First-principles data

Formula & Symmetry & Method & Volume [Å³ per atom] \\
\hline
Ge5STe4 & R-3m & MACE-MPA-0 (machine-learned potential) & 25.6 \\